First-principles data

## substitutional Sb atom in the top layer of Rh(110)
rev-vdW-DF2 results
remark: this method missed its lab check on pure metals
substitution energy of Sb for Rh (Sb referenced to gas-phase SbH3 minus 3/2 H2, Rh to solid Rh): -3.95 eV
E_seg (vs. equivalent site 5.2 Å deep, negative when this site is preferred): -2.19 eV

## Cl substituting for one Ru atom at a depth of 4.2 Å in Ru(0001)
BEEF-vdW on rescaled rev-vdW-DF2 geometries results
remark: the same calculation in rev-vdW-DF2 missed its lab check on pure metals
substitution energy ΔE_sub (Cl source: HCl gas minus 0.5 H2, Ru sink: solid Ru): 4.45 eV